Computed values

Calculations on Mg6MnAs2 (P-62m) (ordered, space group P-62m, 42% unlike pairs) with mBEEF (remark: not the ground state; doubtful: it includes the strain energy of another functional's geometry) yield an energy relative to the P-62m ordering with 50% unlike pairs of 10.01 meV per atom.